First-principles data

| crystal | case | functional | remark | ¹¹⁵In quadrupolar coupling constant C_Q [MHz] | quadrupolar asymmetry parameter ηQ |
|---|---|---|---|---|---|
| amorphous-phase InGaZnO4 | In atom (bonded to 5 O; 3.64 Å from the defect) at interstitial H (charge +1; as a hydroxyl; nearest metals Zn at 2.3 Å, In at 2.5 Å, In at 2.6 Å, Ga at 2.8 Å and Zn at 3.0 Å) | r²SCAN | such values missed their lab check, which had only other elements; a learned potential made the glass | 241 | 0.47 |